Computed values

Crystal & Symmetry & System & Functional & E(ε) − E(0) [meV atom⁻¹] & σ (uniaxial, tension positive) [GPa] \\
\hline
Co3Cu3Sn2 & Pmmm & -1% uniaxial strain along [010] & MACE-MPA-0 (machine-learned potential) & 0.312 & -0.749 \\